First-principles data

DFT-r2SCAN predicts that a Si-on-Ge substitution in α-quartz germania (charge 0, C2 symmetry, local vibrational mode: the 9th highest of 10, in a phonon gap) (remark: its lab check passed, but had no case like this) has a harmonic wavenumber of 376 cm-1 and a harmonic wavenumber (³⁰Si in place of ²⁸Si at the defect's Si) of 374 cm-1.
rev-vdW-DF2 predicts that the band of the bend of OH bonded to Si (mixed with the Si-O stretch of OH bonded to Si; motion of the slab's own bonds; the 3rd highest in wavenumber of 3 such; 2 modes per cell) at the reacting site before the step O-H* + SiMe3(NC4H8) → O-SiMe2(NC4H8)* + CH4 on amorphous SiO2 with a surface OH density of 4.1 nm⁻² (in-plane cell area of 1.5 nm²) (remark: not checked against measurements; one small patch, and a learned potential made the glass) has an infrared intensity (per cell, field normal to the surface) of 85 km/mol.
DFT-r2SCAN gives Zn segregated to the coincidence interface between Ru(0001) and TiN(001) (substitutional at the Ru site under greatest compression, 1.01 nm² per solute, 16:11 supercell matching, rotation 4.3°, in-plane strain in TiN of 3.1% and -0.2%) (remark: not checked against measurements; an idealized interface, with no sites tried inside the TiN) a segregation energy from a substitutional site in bulk Ru (negative if bound) of -0.44 eV.
RPBE predicts that platinum (Fm-3m) (shear plane (110), shear direction [1-10], remaining stresses zero) (remark: not checked against measurements; sensitive to the electronic smearing; in r2SCAN an instability sets in before the peak) has an engineering shear strain at the peak stress of 21 %.
DFT-HSE06 predicts that an Os-on-Zr substitution in monoclinic zirconium dioxide (charge +1, spin 3/2, about C1 symmetry, nucleus: O with 1 Os at 2.04 Å and 3 Zr at 2.23 to 2.52 Å, 2.04 Å from the atom with the most spin) has a principal ¹⁷O hyperfine value (smallest in size) of 3.71 MHz, a principal ¹⁷O hyperfine value (middle in size) of -4.98 MHz, a principal ¹⁷O hyperfine value (largest in size) of -7.99 MHz and a core-polarization part of the isotropic ¹⁷O hyperfine coupling of 4.00 MHz.
DFT-r2SCAN predicts that tetragonal (P42/nmc) ZrO2 with Mg on 6.25% of the cation sites and Ta on 12.5% of the cation sites (stress-free, one quasi-random Zr26Ta4Mg2O64 cell) (remark: not checked against measurements; the tetragonal cell is distorted, and is tetragonal only on average) has a mean optical permittivity of 5.03.
CCSD(T)//ωB97X-D3(BJ) predicts that the gas-phase ion-pair formation e⁻ + SeMe(tBu) → Se(tBu)⁻ + CH3⁺ + e⁻ (remark: not checked against measurements) has a thermochemical threshold energy at 0 K of 10.52 eV.
optB88-vdW//rev-vdW-DF2 gives the Langmuir–Hinshelwood step H2O* + Cl* → HCl* + OH* on the (321) surface of Mo precovered with 7.2 Cl per nm² (in-plane cell area 1.11 nm²) (remark: not checked against measurements) a reaction energy (each species adsorbed separately) of 0.66 eV.
DFT-r2SCAN predicts that interstitial Be (Be_i) diffusion in cubic calcium fluoride (path: the lowest for long-range travel, charge +2) (remark: a rival form or path lies close; not checked against measurements) has a migration barrier at a hydrostatic volume change of -1.5% of 0.897 eV, a migration barrier at a hydrostatic volume change of +1.5% of 0.896 eV, a migration barrier at -2% biaxial strain in the (001) plane in the most favourable orientation of 0.883 eV, a migration barrier at +2% biaxial strain in the (001) plane in the most favourable orientation of 0.851 eV, a migration barrier at -1% strain under uniaxial stress along [110] in the most favourable orientation of 0.876 eV and a migration barrier at +1% strain under uniaxial stress along [110] in the most favourable orientation of 0.879 eV.
r²SCAN molecular dynamics gives the recoil ejection of HfBr from the surface of hydroxylated monoclinic HfO2(001), with 7.6 bridging OH per nm², then modified (OH replaced by Br: 0.9 per nm²) (single trajectory, 17.0 eV kick to the whole HfBr group along the outward normal (6 Hf-O surface bonds, Hf 2.44 Å below the topmost atom), 1.06 nm² cell at 0 K, fragment taken as the kicked atoms with the ligands they carried, less any lost on the way) (remark: may be off, as the trajectory didn't conserve energy well) a greatest force pulling the departing fragment back of 5.73 eV/Å and a rise of the departing fragment at the greatest force of 2.55 Å.
r²SCAN on HSE06 geometries predicts that a Zn-on-Ga substitution paired with a Cd-on-Ga substitution in gallium nitride (charge 0, spin 1, about C1 symmetry, nucleus: Ga with 4 N at 1.90 to 1.95 Å, 3.36 Å from the atom with the most spin) (remark: the isotropic part lacks core polarization; in a test radical the isotropic part was over 25% off the all-electron value) has an isotropic ⁶⁹Ga hyperfine coupling a of -37.9 MHz and an axial ⁶⁹Ga hyperfine coupling b (A∥ = a + 2b) of 0.67 MHz.
r²SCAN on HSE06 geometries predicts that a Bi-on-La substitution in hexagonal lanthana (charge +1, spin 1/2, about C3v symmetry, nucleus: O with 5 La at 2.53 to 2.77 Å, 3.15 Å from the atom with the most spin, mean of 3 alike) (remark: this charge is never the stable one) has a quadrupole coupling eQVzz/h of ¹⁷O of -1.30 MHz and a net spin on the atom (in its Voronoi cell) of 0.077 electrons.
RPBE on r²SCAN geometries predicts that interstitially incorporated Zn in amorphous ZrB2 (optimized from starting points in the largest free-volume pockets, avg. over sites) (remark: not checked against measurements; a learned potential made the glass) has a solution energy (against bulk Zn) of 0.71 eV.
LAK with a full core hole on r²SCAN geometries predicts that an O atom (neighbours Ga at 1.87 Å (which has 4 O), Zn at 1.91 Å (3 O), Zn at 2.07 Å (4 O), Zn at 2.10 Å (4 O); 2.84 Å from the defect) at an O vacancy (charge +2; the missing O was bonded to 4 Zn; nearest metals Zn at 1.9 Å, Zn at 2.4 Å, Zn at 2.7 Å, Zn at 2.8 Å and Ga at 3.1 Å) in amorphous Ga-Zn oxide (Ga:Zn = 1:5) (1 eV broadening, energy scale calibrated to ZnO's measured peak) (remark: such values missed their lab check; a learned potential made the glass; includes a lasting rearrangement of the glass) has an onset of the O K-edge absorption (where the cross-section reaches 0.25 Mb) of 531.90 eV, a centroid of the O K-edge absorption (over 528 to 548 eV) of 538.60 eV, a peak energy of the O K-edge absorption (1st of 2 peaks) of 535.2 eV and a peak energy of the O K-edge absorption (2nd of 2 peaks) of 537.2 eV.
ωB97X-D3(BJ) predicts that the gas-phase abstraction MoHCp(CO)3 + CH3 → MoCp(CO)3 + CH4 has an activation entropy at 298 K and 1 bar (from separated reactants, doublet path) of -117.9 J/(mol K) and a zero-point contribution to the activation enthalpy (from separated reactants, doublet path) of 3.6 kJ/mol.
HISS gives an Al vacancy in theta-aluminum oxide (at the Al site with 4 O neighbors (average distance 1.77 Å), spin moment 3 μB in the 0 charge state and 2 μB in the -1 charge state) (remark: the spin is unsure; from an extrapolated curve; such barriers missed their lab check, and real ones can be far lower) a classical capture barrier from the configuration-coordinate curves (hole capture at charge -1) of 0.01 eV.